Computed values

Formula & Symmetry & Case & Theory & Remark & Mean outward NN displacement Δr around the defect [Å] & Maximum host-atom displacement Δr$_{max}$ [Å] \\
\hline
LiSrTiH6 & F-43m & neutral Ti vacancy, 36-atom cell & DFT-PBEsol & - & 0.206 & 0.523 \\
trigonal YIn$_2$N$_3$ & P$\bar{3}$m1 & neutral Y vacancy, simulation box of 24 atoms & DFT-PBEsol & - & 0.134 & 0.138 \\
monoclinic In$_4$GaAs$_2$Sb$_3$ & Cm & neutral Ga-on-Sb antisite (site 3 of 3), simulation box of 30 atoms & DFT-r2SCAN & - & -0.168 & 0.195 \\
tetragonal Bi$_2$Pd & I4/mmm & neutral Bi vacancy, biaxially strained by -1.2% in the (001) plane, cell of 27 atoms & PBE+D3(BJ) & - & -0.057 & 0.192 \\
triclinic WMoTe$_2$SSe & P1 & neutral Mo-on-W antisite (site 2 of 2), simulation box of 24 atoms & r2SCAN+D3(BJ) & - & 0.001 & 0.010 \\
BiTaN2S & P-6m2 & neutral Bi vacancy, 30-atom cell & DFT-r2SCAN & - & 0.362 & 0.391 \\
rhombohedral ordered Si$_{0.5}$Ge$_{0.25}$Sn$_{0.25}$ & R3m & neutral Ge vacancy, simulation box of 28 atoms & DFT-PBE & - & -0.397 & 0.501 \\
HfZrC2 & R-3m & neutral C vacancy, 28-atom cell & DFT-PBE & - & 0.087 & 0.089 \\
orthorhombic Al$_6$PAs$_3$Sb$_2$ & Pmm2 & neutral Sb vacancy (site 1 of 2), simulation box of 24 atoms & DFT (LDA) & - & -0.334 & 0.506 \\
tetragonal ordered Hf$_{0.75}$Zr$_{0.25}$O$_2$ & I$\bar{4}$2m & neutral O vacancy (site 1 of 2), simulation box of 24 atoms & DFT-r2SCAN & - & -0.049 & 0.114 \\
BaSnF4 & P4/nmm & neutral F vacancy (next to 1 Sn), 24-atom cell & r2SCAN+D3(BJ) & - & 0.566 & 0.566 \\
trigonal Cd$_2$HgZnS$_4$ & P3m1 & neutral Zn vacancy, simulation box of 32 atoms & DFT-PBEsol & - & 0.007 & 0.259 \\
Pt3SSe5 & P3m1 & neutral Pt vacancy (site 3 of 3), 36-atom cell & PBE+D3(BJ) & - & 0.055 & 0.179 \\
trigonal W$_2$S$_2$SeTe & P3m1 & neutral W vacancy (next to 3 S and 3 Se), simulation box of 24 atoms & r2SCAN+D3(BJ) & - & 0.015 & 0.140 \\
aluminium arsenide (AlAs) & - & neutral Al-on-As antisite, simulation box of 32 atoms & DFT-PBE & - & 0.096 & 0.096 \\
TiMo7N8 & P3m1 & neutral Mo vacancy (site 1 of 3), 32-atom cell & DFT-r2SCAN & - & 0.005 & 0.162 \\
trigonal GaAl$_2$Sb$_3$ & P3m1 & neutral Sb-on-Ga antisite, simulation box of 24 atoms & DFT-PBE & - & 0.239 & 0.241 \\
tetragonal ordered Mg$_{0.25}$Zn$_{0.75}$O & I$\bar{4}$2m & neutral O vacancy, simulation box of 32 atoms & DFT-PBE & - & -0.132 & 0.275 \\
tetragonal HfTiZr$_2$O$_8$ & P$\bar{4}$2m & neutral Zr vacancy, simulation box of 24 atoms & DFT-PBE & - & 0.219 & 0.283 \\
TiP-type ZrAs & P63/mmc & neutral Zr vacancy, 32-atom cell & DFT-r2SCAN & - & -0.055 & 0.104 \\
trigonal HfTiVN$_3$ & P3m1 & neutral vanadium vacancy, simulation box of 24 atoms & DFT-PBEsol & - & 0.053 & 0.087 \\
rhombohedral YCdInO$_4$ & R3m & neutral In vacancy, simulation box of 28 atoms & DFT (LDA) & - & 0.344 & 0.408 \\
Mn3Si & Fm-3m & neutral Mn vacancy (next to 4 Mn and 4 Si), 32-atom cell & DFT-PBE & doubtful & -0.119 & 0.190 \\
hexagonal CdZn$_2$Se$_3$ & P6$_3$mc & neutral Cd vacancy, simulation box of 48 atoms & DFT-PBEsol & - & -0.283 & 0.301 \\
B12AsP & R3m & neutral B-on-P antisite, 56-atom cell & DFT-r2SCAN & - & -0.093 & 0.197 \\
germanium (Ge) & - & neutral monovacancy, simulation box of 54 atoms & DFT-PBEsol & - & -0.426 & 0.426 \\
Ga2AlAs3 & P1 & neutral Ga-on-Al antisite (site 1 of 2), 24-atom cell & DFT-PBEsol & - & 0.006 & 0.007 \\
CdO & F-43m & neutral Cd vacancy, 32-atom cell & DFT-PBE & - & 0.267 & 0.267 \\
monoclinic FeAl$_2$B$_6$ & C2/m & neutral B vacancy (site 2 of 3), simulation box of 27 atoms & DFT-PBEsol & - & 0.008 & 0.152 \\
C15 ZrFe2 & Fd-3m & neutral Zr-on-Fe antisite, 24-atom cell & DFT-PBEsol & - & 0.080 & 0.095 \\
trigonal ZrSi$_3$O$_8$ & P3 & neutral Si vacancy (site 3 of 3), simulation box of 36 atoms & DFT-PBEsol & - & 0.008 & 1.494 \\
cubic Ga$_3$BAs$_4$ & P$\bar{4}$3m & neutral As-on-B antisite, simulation box of 32 atoms & DFT-PBE & - & 0.432 & 0.432 \\